Calculated properties

three-step thermal ALD of Pt on the Pt(111) surface with sequential Pt(CH3)2(CO)2, NH3 and H2 exposures, doses: 10 Pa for 2 s then 100 Pa for 10 s then 100 Pa for 10 s, with 5 s purges
functional: a mean-field microkinetic model on optB88-vdW//rev-vdW-DF2 (worse than guessing on published processes)
remark: this model missed its lab check; the model has no sink for the precursor's carbon, so any that stays limits growth; saturation is unsure, as dense layers rebuild the surface; self-limited growth
net number of Pt atoms deposited per unit area per cycle at 300 °C: 5.9 atoms/nm²
net number of Pt atoms deposited per unit area per cycle at 400 °C: 5.1 atoms/nm²

gaseous ZnCpMe, name: (cyclopentadienyl)(methyl)zinc
functional: CCSD(T)//ωB97X-D3(BJ)
remark: not checked against measurements
vertical IP: 8.67 eV
IE_ad (rearranged cation structure): 8.37 eV

clean (100) facet of ZrN, ordered monolayer of the carboxylic acid C7H6O2 (R-COOH → RCOO* + ½ H2, R = phenyl)
functional: optB88-vdW on rev-vdW-DF2 geometries
remark: not checked against measurements; a small difference, which magnifies errors
reaction energy ΔE_r per molecule inserted into the monolayer (from 3.18 to 3.82 molecules/nm², negative if downhill): -4.1 eV
reaction energy ΔE_r per molecule inserted into the monolayer (from 3.82 to 4.77 molecules/nm², negative if downhill): -4.1 eV

amorphous In-Zn-O with In:Zn = 1:5, In atom (bonded to 5 O; 2.20 Å from the defect) at an O vacancy (charge +2; the missing O was bonded to 2 In and 2 Zn; nearest metals In at 2.2 Å, Zn at 2.2 Å, In at 2.4 Å, Zn at 2.5 Å and Zn at 3.2 Å)
functional: r2SCAN
remark: not checked against measurements; a learned potential made the glass; the structure isn't a minimum in HSE06; without the cell's charged background, about 0.2 eV higher per unit of positive charge; with the core hole its sign may differ
initial-state In 1s binding energy relative to the average for indium in the defect-free film: 0.01 eV
initial-state In 1s core-level binding energy shift relative to the same atom in the defect-free structure: 0.01 eV